Computed values

## orthorhombic CuPtAsSe2 in Cmc2_1
r2SCAN+rVV10 results
formation energy: -0.41 eV per atom

## Cu6TaNbS8 in P-4m2
r²SCAN results
formation energy: -0.72 eV per atom

## triclinic Ag2BiCuO4 in P1
r²SCAN results
formation energy: -0.60 eV per atom

## hexagonal Ti3Si in P6_3/mmc
r²SCAN results
formation energy: -0.48 eV per atom

## tetragonal Cu2GaBSe4 in I-4
HSEsol results
formation energy: -0.44 eV per atom

## monoclinic Mg2HgCdS4 in Pc
r2SCAN+rVV10 results
formation energy: -1.07 eV per atom

## Th3Pd12Hg in Im-3m
r²SCAN results
formation energy: -0.81 eV per atom

## zinc-blende AlP in F-43m
r²SCAN results
formation energy: -0.74 eV per atom
experiment: formation enthalpy = -39.8 kcal/mol (298 K)

## triclinic Ca8Ge7SiO24 in P-1
r2SCANh results
formation energy: -2.55 eV per atom

## antiperovskite Ni3CdN
r²SCAN results
formation energy: -0.10 eV per atom

## AlGeSe in R-3m
vdW-DF-cx results
formation energy: -0.48 eV per atom

## cubic Zr3SnO8 in P-43m
r²SCAN results
formation energy: -3.23 eV per atom

## tetragonal ZrNiBC in P4/nmm
r²SCAN results
formation energy: -0.70 eV per atom

## rhombohedral PrZrN2 in R-3m
r²SCAN results
formation energy: -1.74 eV per atom

## tetragonal Ta2Ru3Cd in P4/mmm
r²SCAN results
formation energy: -0.37 eV per atom

## Hf2CS MAX phase
r2SCAN+rVV10 results
formation energy: -1.53 eV per atom

## orthorhombic C2S in Pbam
HSE results
formation energy: -2.85 eV per atom
experiment: Ca2SiO4 (phase not stated): formation enthalpy = -538 kcal/mol (298 K)

## rhombohedral Ce2Fe12Co5 in R-3m
r²SCAN results
formation energy: -0.01 eV per atom

## monoclinic Sr4BiO7 in P2_1
r2SCAN+rVV10 results
formation energy: -2.40 eV per atom

## V4Mo2O13 in P1
r2SCAN+U results
formation energy: -2.18 eV per atom

## BaBiO(BO3) in Pna21
r²SCAN results
formation energy: -2.35 eV per atom

## monoclinic Mg8Al16Ge8PN31 in Cm
r2SCANh results
formation energy: -1.11 eV per atom

## orthorhombic BaIr2Ga2 in Fddd
r²SCAN results
formation energy: -0.65 eV per atom

## hexagonal Hf2Al4C5 in P6_3mc
r²SCAN results
formation energy: -0.52 eV per atom

## monoclinic Y2NiGa in P2_1/m
r2SCAN+rVV10 results
formation energy: -0.53 eV per atom

## orthorhombic Ti3BeP2 in Pnma
r2SCAN+rVV10 results
formation energy: -1.10 eV per atom

## trigonal Hf2N2S in P-3m1
r2SCAN+rVV10 results
formation energy: -2.04 eV per atom

## orthorhombic Ce2Ga3Sn3 in Pmmm
r²SCAN results
formation energy: -0.53 eV per atom

## (SeBrF5)(SeF6)11 in P1
optB86b-vdW results
formation energy: -1.64 eV per atom

## Sr2(O2)F2 in C2/m
r2SCAN+rVV10 results
formation energy: -3.20 eV per atom

## monoclinic MnIn15Te8S16 in Cm
HSEsol results
formation energy: -0.57 eV per atom

## orthorhombic LuCuO3 in Pnma
r²SCAN results
formation energy: -2.24 eV per atom